Calculated properties

compound  system  method  remark  result
short-circuited TiN(111)/Hf0.5Zr0.5O2(001)/TiN(111) capacitor with a polar Pca2_1 film and Ti-terminated electrodes  8 cation planes thick, ordered alloy, rock-salt TiN strained to fit the film, abrupt single-domain model, polarization counted from cubic fluorite, polarized from bottom to top, with one added H atom between cation planes 6 and 7 from the bottom, one per 79 Å², neutral cell  LDA on r²SCAN+rVV10 geometries  not checked against measurements; the film became distorted at an interface  formation energy of the added H (relative to H2 at 0 K, uncorrected) -0.28 eV
amorphous In-Ga-Zn oxide (In:Ga:Zn = 2:3:1)  O atom (bonded to 2 In and 1 Ga; to 3 In and 1 Ga without the defect; 2.07 Å from the defect) at an O vacancy (charge +2; the missing O was bonded to 3 In and 1 Ga; nearest metals In at 2.4 Å, In at 2.4 Å, In at 2.5 Å, Ga at 2.6 Å and Ga at 2.6 Å)  r2SCAN meta-GGA  such values missed their lab check; a learned potential made the glass; includes a lasting rearrangement of the glass  quadrupole coupling C_Q of ¹⁷O 5.08 MHz; field-gradient asymmetry η 0.39